With HSE06, we obtain for Pd3As in I-4 a computed energy band gap of 0.0 eV.
With r2SCAN, we obtain for Sc2ZrTlP2S2 in R-3m, #166 a mass density of 5.10 g cm⁻³, a decomposition energy (negative if stable) of 12 meV atom⁻¹, a cohesive energy per atom of 5.17 eV atom⁻¹ and an electronic DOS g(EF) of 0.19 per eV per atom.
Calculations on a CaMnSi2O6(11-1) slab in C2/c, #15 with r²SCAN+U yield a surface formation energy of 1.0 J m-2.
With r2SCAN, we obtain for CsNa4LiLu10O18 in C2/m a shear modulus of elasticity of 30 GPa and a Young's modulus of 77 GPa.
With learned potential, on a structure that it relaxed and DFT didn't, we obtain for a Heusler YAu2In(110) slab in Fm-3m, #225 (slab: large) a machine-learning force field (MLFF) adsorption energy ΔE_ads of H at a geometry relaxed only with the MLFF of -0.30 eV, a machine-learning force field (MLFF) adsorption energy ΔE_ads of S at a geometry relaxed only with the MLFF of -2.46 eV and a MLIP-predicted adsorption energy difference (H minus S) at the MLIP-optimized geometry without DFT reoptimization of 2.15 eV.
Calculations on a Bi2Ge2S5(302) slab in Pnma, #62 with r2SCAN (remark: may be polar) yield a surface formation energy of 0.2 J m-2.
With r²SCAN+rVV10, we obtain for the neutral Zn vacancy in ZnBe3Te4 in P3m1, #156 a change in total cell magnetization due to one vacancy of 0.00 Bohr magnetons.
Calculations on Mn2Co3Sb2 in R3m with r2SCAN yield a shear modulus of elasticity of 82 GPa and a Young's modulus of 207 GPa.
Calculations on SiTe in R3m with rev-vdW-DF2 yield a mean atomic volume of 25 Å³/atom.
Calculations on Co2CN in P-6m2, #187 with PBEsol yield a bulk modulus B of 316 GPa.
In experiments on MgGeN2 (Pna21), the density is 4.41 g/cm³ (X-ray density, X-ray powder diffraction). With r2SCAN, we obtain for MgGeN2 in I-42d, #122 a mass density of 4.42 g cm⁻³, a decomposition energy (negative if stable) of 26 meV atom⁻¹ and a cohesive energy per atom of 4.49 eV atom⁻¹.
Calculations on interstitial H in ZrTa2O7 in Pnna with derived from HSE06, and from the study of a defect (r²SCAN, against HSE06's band edges) yield a ΔEf(H⁺) for EF at the donor level of hydrogen of 1.61 eV.
With r2SCAN, we obtain for LiSr3PaN4 in Pnna an enthalpy of formation of -1.0 eV atom⁻¹.
With r2SCAN, we obtain for alpha-CoSn3 a mean atomic volume of 21 Å³/atom.
Calculations on SrHf2N3 in C2/m, #12 with r2SCAN yield a net magnetization of 0.0 μB/atom.
Calculations on a Zr2Co3Ga(10-12) slab in P6_3/mmc, #194 with RPBE (remark: on (10−12), next to Co and Zr) yield an E_ads(dissociated N2, adjacent fragments, RPBE) of -1.65 eV.